{"formula": "LaPdCuSn2", "sg": "Cmme, orthorhombic", "case": "point defect Co_{Pd}, 1 out of 6", "xc": "r2SCAN", "density of states within about 0.4 eV of the Fermi level [states/eV per atom]": 0.441}
{"formula": "Mn4CoNi15", "sg": "P4/mmm", "case": "Cu substituting for Mn (site 1 of 2), 12.5% Cu", "xc": "PBEsol", "density of states within about 0.4 eV of the Fermi level [states/eV per atom]": 1.164, "spin polarisation near the Fermi level [%]": -12.71, "net spin moment of the cell [μB]": 41.21, "largest spin moment on one atom [μB]": 3.126}